We ran r2SCAN on Ag3Rb2KO6 (P2/m, No. 10) and found that its polycrystalline transverse sound velocity is 2.123 km s⁻¹ and its Debye temperature from elastic constants is 275.8 K. We ran PBEsol on NbTa3B4 (Pm-3m, No. 221) and found that its polycrystalline transverse sound velocity is 3.814 km s⁻¹ and its Debye temperature from elastic constants is 551.1 K. We ran PET-OMat-S (machine-learned potential) on In2TiZr3Hf2 (Fmmm, No. 69) and found that its polycrystalline transverse sound velocity is 2.301 km s⁻¹ and its Debye temperature from elastic constants is 274.6 K. We ran SevenNet-l3i5 (machine-learned potential) on BiPt2SbAs2 (P2_1, No. 4) and found that its polycrystalline transverse sound velocity is 1.565 km s⁻¹ and its Debye temperature from elastic constants is 188.7 K. When Pd3Te3Se (Cm, No. 8) is calculated with PBEsol, the polycrystalline transverse sound velocity is 1.762 km s⁻¹ and the Debye temperature from elastic constants is 211.5 K. We ran PET-OMat-S (machine-learned potential) on BaEuH2Cl2 (Imma) and found that its polycrystalline transverse sound velocity is 2.044 km s⁻¹ and its Debye temperature from elastic constants is 243.4 K. We ran MACE-MPA-0 (machine-learned potential) on Pd2Rh7Ni (C2, No. 5) and found that its polycrystalline transverse sound velocity is 3.027 km s⁻¹ and its Debye temperature from elastic constants is 416.4 K. We ran MACE-MPA-0 (machine-learned potential) on MnPtRhPd6 (Cm) (remark: not the ground state) and found that its polycrystalline transverse sound velocity is 2.266 km s⁻¹ and its Debye temperature from elastic constants is 305.8 K. We ran GFN1-xTB (tight binding) on GaAl3P3Sb (Amm2, No. 38) and found that its polycrystalline transverse sound velocity is 3.106 km s⁻¹ and its Debye temperature from elastic constants is 365.9 K. When Pt3NiRh4Ge4 (P-43m, No. 215) is calculated with PET-OMat-S (machine-learned potential), the polycrystalline transverse sound velocity is 2.316 km s⁻¹ and the Debye temperature from elastic constants is 307.7 K. When Cu4MnS5 (I-4, No. 82) is calculated with PBEsol, the polycrystalline transverse sound velocity is 2.263 km s⁻¹ and the Debye temperature from elastic constants is 297.5 K. When Al4Cu4TeSe3S4 (P1, No. 1) is calculated with PET-MAD-S 1.6+D3(BJ) (machine-learned potential), the polycrystalline transverse sound velocity is 2.640 km s⁻¹ and the Debye temperature from elastic constants is 323.2 K. We ran MACE-MPA-0 (machine-learned potential) on ZnAg3Cu3Ni (Amm2, No. 38) and found that its polycrystalline transverse sound velocity is 1.916 km s⁻¹ and its Debye temperature from elastic constants is 263.6 K. We ran PBEsol on NiCoFe3Mn (P4mm, No. 99) (remark: doubtful) and found that its polycrystalline transverse sound velocity is 3.665 km s⁻¹ and its Debye temperature from elastic constants is 553.3 K. When Zr12Ir2TeSe3 (P-6) is calculated with PET-OMat-S (machine-learned potential), the polycrystalline transverse sound velocity is 2.342 km s⁻¹ and the Debye temperature from elastic constants is 284.8 K. When Ca4Zn2N2BiSb (I4/mmm, No. 139) is calculated with PBEsol, the polycrystalline transverse sound velocity is 2.932 km s⁻¹ and the Debye temperature from elastic constants is 356.7 K. When AlCo4W (P-3m1, No. 164) is calculated with PBEsol, the polycrystalline transverse sound velocity is 3.075 km s⁻¹ and the Debye temperature from elastic constants is 454.6 K. When TaRbCs2S2Se2 (Fmm2, No. 42) is calculated with r2SCAN, the polycrystalline transverse sound velocity is 1.080 km s⁻¹ and the Debye temperature from elastic constants is 107.5 K. When Al4Pt4NiCoTi2 (Cm, No. 8) is calculated with MACE-MPA-0 (machine-learned potential), the polycrystalline transverse sound velocity is 2.422 km s⁻¹ and the Debye temperature from elastic constants is 333.5 K. We ran r2SCAN on In4AsPSb2 (I-4, No. 82) and found that its polycrystalline transverse sound velocity is 2.219 km s⁻¹ and its Debye temperature from elastic constants is 234.7 K. When Co5Mn (P4/mmm, No. 123) is calculated with PBEsol (remark: doubtful), the polycrystalline transverse sound velocity is 3.724 km s⁻¹ and the Debye temperature from elastic constants is 567.7 K. We ran PET-MAD-S 1.6 (machine-learned potential) on Pd16ScZr (C2/m, No. 12) and found that its polycrystalline transverse sound velocity is 2.175 km s⁻¹ and its Debye temperature from elastic constants is 292.4 K. We ran HSE06 on NbTi2P (Cmcm, No. 63) and found that its polycrystalline transverse sound velocity is 4.082 km s⁻¹ and its Debye temperature from elastic constants is 544.3 K. We ran r2SCAN on In3Al6B2C (C2/m) and found that its polycrystalline transverse sound velocity is 2.751 km s⁻¹ and its Debye temperature from elastic constants is 352.2 K. We ran PET-OMat-S (machine-learned potential) on Bi2La8Sb3AsTe2 (P-1, No. 2) and found that its polycrystalline transverse sound velocity is 2.023 km s⁻¹ and its Debye temperature from elastic constants is 205.8 K. When AlCr5 (P4/mmm, No. 123) is calculated with PBEsol (remark: doubtful), the polycrystalline transverse sound velocity is 4.247 km s⁻¹ and the Debye temperature from elastic constants is 613.6 K. We ran PBEsol on Al4InPSb4 (I-4, No. 82) and found that its polycrystalline transverse sound velocity is 2.596 km s⁻¹ and its Debye temperature from elastic constants is 283.6 K. When MgCa5S6 (C2/m, No. 12) is calculated with PBEsol, the polycrystalline transverse sound velocity is 3.964 km s⁻¹ and the Debye temperature from elastic constants is 469.7 K. When Hf2Mg2SbAs (Cmcm, No. 63) is calculated with PET-OMat-S (machine-learned potential), the polycrystalline transverse sound velocity is 2.041 km s⁻¹ and the Debye temperature from elastic constants is 242.6 K. We ran PET-MAD-S 1.6 (machine-learned potential) on Ga3As2N (Cmc2_1, No. 36) and found that its polycrystalline transverse sound velocity is 3.124 km s⁻¹ and its Debye temperature from elastic constants is 392.7 K. We ran PET-OMAD-S (machine-learned potential) on Zn6TeS5 (P31m) and found that its polycrystalline transverse sound velocity is 2.608 km s⁻¹ and its Debye temperature from elastic constants is 317.1 K. When AgYCaSrSe4 (P2/m, No. 10) is calculated with r2SCAN, the polycrystalline transverse sound velocity is 2.326 km s⁻¹ and the Debye temperature from elastic constants is 259.6 K.